Calculated properties

hexagonal InHf3B5 [P-6m2]; DFT-r2SCAN; ΔH_f -0.91 eV atom⁻¹
Co3SeS5 [P21]; DFT-r2SCAN; ΔH_f -0.41 eV atom⁻¹